Simulation summary

## Nb$_3$S (C2), Zr-for-Nb substitution (4-fold site), site fraction 1/24
r²SCAN results
lattice constant a: 11.46 Å
lattice constant b: 10.37 Å
lattice constant c: 4.885 Å
mean distance from the doped site to its 4 nearest neighbours: 2.619 Å
change in volume per atom: 0.752 %

## TiW$_2$CrN$_2$ (P4mm)
PBEsol results
formation energy: -0.77 eV per atom

## In$_3$GaAl$_2$As$_6$ (Cm), Sn-for-In substitution (site 2 of 3), site fraction 1/9
LDA results
calculated gap between filled and empty levels: 0.000 eV

## Co$_2$AlSi$_2$ (P$\bar{3}$m1), Pt-for-Co substitution, site fraction 1/12
rev-vdW-DF2 results
density of states within about 0.4 eV of the Fermi level: 0.290 states/eV per atom

## (1 1 0) ScZrZn$_2$ surface (P4/mmm), 11.5 Å thick layer
SCAN+rVV10 results
density of states within about 0.2 eV of the Fermi level: 0.784 states/eV per atom

## LaTi2Rh2 (I4/mmm), (100) surface, 8.5 Å film
r²SCAN results
work function: 3.57 eV

## MgSc$_2$Zn (P4/mmm), neutral Zn antisite on the Sc site, supercell of 32 atoms
PBEsol results
density of states within about 0.4 eV of the Fermi level: 0.923 states/eV per atom

## IrPtNi$_2$Al$_4$ (Cm), Pd-for-Ni substitution (next to 8 Al, 4 Ir, 1 Ni and 1 Pt), site fraction 1/8
r²SCAN+rVV10 results
substitution energy: -0.37 eV

## (1 0 0) YPd$_7$Si$_2$ surface (I4/mmm), 6.0 Å thick layer
HSE06 results
remark: doubtful: it includes the strain energy of another functional's geometry
surface energy: 1.46 J/m²

## Au$_3$Ag (Pmm2), neutral Ag vacancy defect, supercell of 32 atoms
r²SCAN results
reflectance at 589 nm: 77.77 %
refractive index at 589 nm: 0.696
extinction coefficient at 589 nm: 3.106
refractive index at 193 nm: 1.349
extinction coefficient at 193 nm: 1.337

## Sn$_8$Ge$_3$Si$_5$ (Pm)
LDA results
density of states within about 0.4 eV of the Fermi level: 0.129 states/eV per atom

## InGa$_2$As$_3$ (C222$_1$), Cd-for-Ga substitution (site 1 of 2), site fraction 1/8
AM05 results
calculated gap between filled and empty levels: 0.000 eV

## IrCo$_2$ (P$\bar{6}$m2)
PBEsol results
remark: not the ground state
calculated band gap: 0.00 eV

## BaAgSi (P2$_1$3)
PBEsol results
remark: without LO-TO splitting
highest zone-center phonon frequency: 299 cm⁻¹

## Ti$_2$SiAs$_3$ (P$\bar{4}$m2), neutral As antisite on the Si site, 48-atom supercell, referenced to the pure elements
MACE-MPA-0 (machine-learned potential) results
formation energy: 0.32 eV

## NaRaIrH6 (F-43m), (110) surface, 11.2 Å film
HSE06 results
electron affinity: 1.09 eV

## Co$_2$Ni$_2$InSb (P$\bar{6}$m2), neutral Ni vacancy defect (next to 6 Co, 3 In and 2 Sb), supercell of 36 atoms
PBEsol results
remark: not the ground state
density of states within about 0.4 eV of the Fermi level: 1.028 states/eV per atom
spin polarisation near the Fermi level: -45.49 %
net spin moment of the cell: 12.38 μB
largest spin moment on one atom: 1.073 μB

## potassium hexachloromanganate(IV) (Fm$\bar{3}$m)
r²SCAN results
formation energy: -1.72 eV per atom

## RhPd$_3$Te$_6$ (R3), Fe-for-Pd substitution (site 2 of 3), site fraction 1/12
PBEsol results
remark: doubtful
substitution energy: 0.82 eV

## BiSbWO$_6$ (Cm)
PBEsol results
remark: doubtful
mean electron effective mass: 1.15 electron masses

## Mg$_4$Ag$_3$Al (P4/mmm)
LDA results
density of states within about 0.4 eV of the Fermi level: 0.306 states/eV per atom

## Sr$_2$Ca$_2$La$_4$In$_7$Sn (R$\bar{3}$m), far configuration
r²SCAN results
density of states within about 0.4 eV of the Fermi level: 0.588 states/eV per atom
interaction energy of the pair (negative for attraction): -0.048 eV

## CaAg4P2 (P42/mnm)
PBEsol results
formation energy: -0.33 eV per atom

## CsGaBiH (P3m1), (11-20) surface, 11.3 Å film
PBEsol results
calculated band gap: 1.16 eV

## rock-salt BaO (Fm-3m), Hf substituting for Ba, 1 in 16
TASK results
remark: doubtful
net spin moment of the cell: 0.446 μB
largest spin moment on one atom: 0.011 μB

## ZrNi$_3$Ge$_2$ (P6$_3$/mmc), Hf-for-Zr substitution, site fraction 1/6
r²SCAN+SOC results
density of states within about 0.4 eV of the Fermi level: 0.598 states/eV per atom

## (1 1 0) TiV$_4$Pt$_5$ surface (P4/mmm), 7.6 Å thick layer
r²SCAN+D3(BJ) results
calculated band gap: 0.00 eV

## YGa$_3$Cu$_4$O$_8$ (C2/m)
r²SCAN results
remark: doubtful
hole mass (harmonic mean over directions): 3.594 m_e

## NbPdSi (Pnma), Co substituting for Pd, 1 in 8
r²SCAN results
density of states within about 0.4 eV of the Fermi level: 0.539 states/eV per atom

## MoCo$_3$ (I4/mmm)
MS0 results
density of states within about 0.4 eV of the Fermi level: 0.633 states/eV per atom
spin polarisation near the Fermi level: -7.10 %
largest spin moment on one atom: 1.588 μB

## orthorhombic inverse perovskite Sr$_3$SiO, S-for-O substitution, site fraction 1/8
r²SCAN results
lattice constant a: 7.285 Å
lattice constant b: 10.22 Å
lattice constant c: 7.182 Å
mean distance from the doped site to its 6 nearest neighbours: 2.808 Å
change in volume per atom: 4.123 %

## Ga$_3$Al$_2$As$_4$Sb (Cm), neutral Ga vacancy defect (site 3 of 3), 30-atom supercell, referenced to the pure elements
r²SCAN results
formation energy: 2.93 eV